Calculated properties

Crystal & Case & Functional & Remark & ¹⁷O quadrupole coupling C_Q (eQV_zz/h) [MHz] \\
\hline
amorphous InGaZnO4 & O atom (bonded to 1 In, 2 Ga and 1 Zn; 3.91 Å from the defect) at interstitial H (charge -1; as H on metal; nearest metals Ga at 1.9 Å, In at 1.9 Å, Ga at 3.2 Å, Ga at 3.2 Å and Ga at 3.4 Å) & HSE06 on r2SCAN geometries & such values missed their lab check; a learned potential made the glass; usually not the lowest form at this charge; includes a lasting rearrangement of the glass & -2.26 \\